MACE-MPA-0 (machine-learned potential) predicts that monoclinic ordered AlP0.6As0.4 (C2) has a softest optical mode frequency at q = 0 (negative if unstable) of 127.4 cm^-1.
DFT (PBEsol) predicts that trigonal In3GaAl2N6 (P3m1) has a softest optical mode frequency at q = 0 (negative if unstable) of 53.40 cm^-1, a Tr(κ_L)/3 at 300 K of 53.66 W m-1 K-1, a phonon thermal conductivity perpendicular to the c-axis at 300 K of 67.19 W m-1 K-1 and a mean κ_lat of the monoisotopic crystal at T = 300 K of 54.37 W m-1 K-1.
r2SCAN meta-GGA predicts that hexagonal MgTi5 (P-6m2) (under an applied pressure of 10 GPa) has a softest optical mode frequency at q = 0 (negative if unstable) of 44.82 cm^-1.
r2SCAN meta-GGA predicts that rhombohedral ordered Sn0.2Ge0.8Se0.8Te0.2 (R3m) has a softest optical mode frequency at q = 0 (negative if unstable) of 33.62 cm^-1.
PET-MAD-S 1.6+D3(BJ) (machine-learned potential) gives trigonal HgZn5Te6 (P3m1) a softest optical mode frequency at q = 0 (negative if unstable) of 20.01 cm^-1, a Tr(κ_L)/3 at 300 K of 3.342 W m-1 K-1, a phonon thermal conductivity perpendicular to the c-axis at 300 K of 4.111 W m-1 K-1, a c-axis lattice thermal conductivity at 300 K of 1.804 W m-1 K-1 and a mean κ_lat of the monoisotopic crystal at T = 300 K of 3.442 W m-1 K-1.
HSE06 hybrid DFT predicts that infinite-layer SrCuO2 (ε_biax = -0.8% in the (001) plane) has a softest optical mode frequency at q = 0 (negative if unstable) of 153.6 cm^-1.
MACE-MPA-0 (machine-learned potential) predicts that La6As2PSb3 (C2/m) has a softest optical mode frequency at q = 0 (negative if unstable) of 74.22 cm^-1.
r2SCAN meta-GGA gives cubic NiF3 (Pm-3m) (same cell size and shape as TiF3) (remark: doubtful) a softest optical mode frequency at q = 0 (negative if unstable) of 163.6 cm^-1.
vdW-DF3-opt1 predicts that HfSeH2 (R3m) (-2.25% biaxial strain in the (0001) plane, other dimensions held) has a softest optical mode frequency at q = 0 (negative if unstable) of 176.6 cm^-1.
HSE06 hybrid DFT gives L12 TiPt3 (Pm-3m) a softest optical mode frequency at q = 0 (negative if unstable) of 101.7 cm^-1.
DFT (PBEsol) gives tetragonal ScTiNi4Al2 (P4/mmm) a softest optical mode frequency at q = 0 (negative if unstable) of 115.1 cm^-1.
DFT (PBEsol) predicts that Rh3Cu (P4/mmm) has a softest optical mode frequency at q = 0 (negative if unstable) of 135.3 cm^-1, a phonon-limited basal-plane resistivity at 300 K of 5.555 uOhm cm, a ρ_ph(300 K) along c of 6.987 uOhm cm, a λ of 0.208 and an electronic mean free path ℓ at 300 K of 11.15 nm.